The 24 Zn atoms in amorphous In-Zn mixed oxide with a molar In-to-Zn ratio of 2:1 (quenched sample no. 7, free of defects) was studied in r2SCAN meta-GGA (remark: not checked against measurements; a learned potential made the glass), where its Zn 1s XPS binding energy shift from the all-Zn average (initial-state approximation, mean of the 15 sites coordinated to 4 O) equals 0.01 eV and its Zn 1s XPS binding energy shift from the all-Zn average (initial-state approximation, mean of the 9 sites coordinated to 5 O) equals -0.02 eV.